Simulation summary

copper [Fm-3m, #225], randomly distributed Pd_Cu substitutional defects, 5.8 defects per 100 lattice sites, static lattice, directionally averaged by LDA + Kubo-Greenwood on PBEsol geometries => ρ0 4.4 μΩ cm, specific residual resistivity of the defects ρ0/c 0.76 μΩ cm per % of sites
nickel monoaluminide [Pm-3m, #221], randomly distributed Ru_Ni substitutional defects, Ni-site fraction 12%, overall site fraction 6.1/100, no phonons, direction-averaged by r2SCAN + Kubo-Greenwood on PBEsol geometries => ρ0 29.0 μΩ cm, specific residual resistivity of the defects ρ0/c 4.7 μΩ cm per % of sites